| Formula | Case | Theory | Remark | Zr 3d5/2 core-level shift with respect to the substrate line [eV] |
|---|---|---|---|---|
| hydroxylated monoclinic ZrO2(-111) surface (4.5 bridging OH/nm²) | surface Zr atom (bonded to 6 O, and to O of the adsorbate; 1.7 Å below the adsorbate-free surface's top heavy atom) beside reacted acetic acid (split into C2H3O2 (on Zr) and H (on O)), surface coverage 0.75 nm⁻² | HSE06 ΔSCF on r2SCAN+rVV10 geometries | its lab check passed, but had no case like this; other products may be lower; less sure for a transition metal in a compound | 0.16 |